* MgAl6SiAs8 in Pmn21, (110) surface: r²SCAN E$_{surf}$ 0.7 J m⁻²
* Be3B7N7Te3 in P1: r²SCAN computed smallest direct gap 1.34 eV